First-principles data

| Compound | Space group | System | Method | Remark | Result | experimental value |
|---|---|---|---|---|---|---|
| Li3PO4 | Pnma | +3% biaxial strain in the (010) plane, other dimensions held | PET-OMAD-S (machine-learned potential) | - | strain energy 8.087 meV atom⁻¹; mean in-plane stress (negative in compression) 4.163 GPa | - |
| NaCuBi2O2S2 | P-4m2 | - | N12-SX | - | theoretical E_g 1.78 eV | - |
| orthorhombic V2O5 | Pmmn | - | r2SCAN+D3(BJ) | doubtful: it relaxed to a cell whose proportions differ from the given one's by over 8% | median photon energy of the optical transitions 5.453 eV | - |
| K2AgRhCl6 | Fm-3m | - | DFT (PBEsol) | - | directional harmonic mean hole mass ⟨1/m_h*⟩⁻¹ 2.278 m_e | - |
| C22H24S2 | P-1 | - | HSE06+D3 | - | lattice parameter along the a axis 4.530 Å; length of lattice vector b 7.632 Å; lattice constant c 13.24 Å; crystal density 1.302 g/cm³; average nearest-neighbor distance 1.166 Å; shortest S nearest-neighbour distance 1.720 Å | - |
| zinc-blende AlP | F-43m | - | GW (G0W0 from PBE) | - | theoretical lowest direct band-gap energy E_dir 4.150 eV | smallest direct gap 3.63 eV (zincblende, 4 K, optical) |
| In2Ga2PAs3 | Cc | P1 order with 58% unlike pairs | DFT (PBEsol) | - | ΔH_f -0.24 eV atom⁻¹ | - |
| Hg3Zn3S4Se2 | P3m1 | - | DFT (r2SCAN) | - | ΔH_f -0.53 eV atom⁻¹ | - |